DFT results

With r2SCAN+rVV10, averaged at 300 K, we obtain for ZnGa2Se4 (P-42m) a mean hole mass of 0.71 mₑ. With r2SCAN+rVV10, averaged at 300 K, we obtain for trigonal LiCrS₂ (P3̄m1, no. 164) a mean hole mass of 1.48 mₑ. With a calculation of effective masses (r2SCAN on HSE06's structure, without spin-orbit coupling), we obtain for tetragonal Ra₂HfO₄ (I4/mmm, no. 139) a mean hole mass of 1.40 mₑ, a density-of-states mass of the electrons of 0.57 mₑ, an electron mass in the lightest direction of 0.47 mₑ, an electron mass in the heaviest direction of 0.87 mₑ, an electrons' distance to the next band at their edge of 0.17 eV and a density-of-states mass of the holes of 3.71 mₑ. Calculations on monoclinic CuSnTaS₅ (P2₁/m, no. 11) with r2SCAN+rVV10, averaged at 300 K yield a mean hole mass of 1.32 mₑ.